Computed values

Cu₄Ni, (110) film, roughly 8 Å in thickness, a {210} face of the cubic parent, outermost copper substituted with iridium by PBEsol -> E_vac − E_F 4.93 eV
MoIr2 in Pnma, (100) surface, 4.8 Å film by PBEsol -> E_vac − E_F 5.01 eV
NaMn3O6 in C2/m, (010) surface, 12.6 Å film by LDA+U -> E_vac − E_F 4.51 eV
(11-20) trigonal Mo₂VTiN₄ surface in P3m1, 4.2 Å thick by AM05 -> E_vac − E_F 3.49 eV
Sr5Si4 in C2/m, (010) surface, 7.2 Å film by PBEsol -> E_vac − E_F 3.14 eV
(0 1 0) monoclinic Fe₉Ge surface in C2/m, 7.9 Å thick by PBEsol -> E_vac − E_F 4.95 eV
(1 1 0) cubic ReSeTe surface in F-43m, 9.0 Å thick by LDA -> E_vac − E_F 5.10 eV
(0 1 0) monoclinic InPdPt surface in C2/m, 8.2 Å thick by r2SCAN -> E_vac − E_F 4.64 eV
Co₂N, (100) film, roughly 8 angstroms thick by vdW-DF3-opt1 -> E_vac − E_F 4.78 eV
(1 1 0) tetragonal RuMo₈ surface in I4/mmm, 13.2 Å thick by r2SCAN+SOC -> E_vac − E_F 4.79 eV
(0 1 0) orthorhombic SnPt₅ surface in Cmmm, 11.9 Å thick by HSE06 -> E_vac − E_F 5.49 eV
(1 0 0) tetragonal Al₄Cu₂Ir₂Ru surface in I-4m2, 8.1 Å thick by HSE12s -> E_vac − E_F 3.92 eV
(0 0 1) monoclinic IrZr₂P surface in P2₁/m, 14.1 Å thick by r2SCAN -> E_vac − E_F 2.29 eV
(10-11) rhombohedral W₃V₂Ti₂ surface in R-3m, 3.7 Å thick by PBEsol -> E_vac − E_F 3.67 eV
(11-20) rhombohedral Pd₃Ge₄ surface in R-3m, 9.8 Å thick by PBEsol -> E_vac − E_F 4.67 eV
(10-10) hexagonal Al₃In₂PdY₃ surface in P-62m, 6.2 Å thick by vdW-DF3-opt2 -> E_vac − E_F 3.65 eV
(0001) hexagonal TaGe₂ surface in P6₂22, 4.5 Å thick by PBEsol (remark: doubtful) -> E_vac − E_F 4.37 eV
In₂Ag₃Au₄, (001) film, approximately 8 Å thick, indexed in the ordered unit cell, with Cu on the outermost Ag sites by r2SCAN (remark: doubtful) -> E_vac − E_F 4.20 eV
NbRhAl2 in P4/mmm, (110) surface, 10.4 Å film by r2SCAN -> E_vac − E_F 4.44 eV
(1 0 0) tetragonal Mn₂LuGe₂ surface in I4/mmm, 3.8 Å thick by PBEsol+SOC -> E_vac − E_F 4.45 eV
ScGeTe4 in Cmc21, sheet, 1 layer by LDA -> E_vac − E_F 5.09 eV
(10-11) rhombohedral Sn₄AuPd₂ surface in R-3m, 7.5 Å thick by r2SCAN+SOC -> E_vac − E_F 4.36 eV
(0001) hexagonal AgAu₃ surface in P6₃/mmc, 7.2 Å thick by HSE06 -> E_vac − E_F 5.18 eV
(0 0 1) monoclinic Pt₆Rh₂Ru surface in C2/m, 7.8 Å thick by LDA -> E_vac − E_F 5.08 eV